First-principles data

Compound	Space group	Case	Theory	Result
rhombohedral KTbS<sub>2</sub>	R-3m	-	r2SCAN	weighted surface energy of the Wulff shape 0.46 J/m²; Wulff area ratio A<sub>hkl</sub>/A<sub>total</sub> for the dominant form 87 %; equilibrium morphology flatness 1.01; elongation ratio of the Wulff shape 1; Wulff shape sphericity Ψ 0.83; formation energy at a particle size of 5 nm -2.081 eV/atom
Os(0001)-supported Rh<sub>3</sub>Au overlayer (applied strain +0.7%, 150 °C, 10000 Pa)	-	-	PBE	minimum energy change for swapping with a second-layer atom 1.01 eV; E<sub>act</sub> for O + H 1.21 eV; log₁₀ of the cleaning time t<sub>clean</sub> in s 0.16
LaNiP	P63/mmc	(10-12) surface	RPBE	C adsorption energy (RPBE) 2.97 eV
Tl2CaO4	Cmcm	-	r2SCAN	ΔE<sub>f</sub> -1.49 eV/atom